DFT results

Pt6Ga8Si (R-3) / DFT (r2SCAN) / a: 7.278 angstrom / lattice parameter c: 15.94 angstrom / ρ: 11.97 g/cm3 / ⟨dNN⟩: 2.528 angstrom
Sc3Cd2In (P4/mmm, No. 123), +2.4% biaxial strain in the (100) plane / DFT (PBEsol) / volume per atom: 21.6 A^3/atom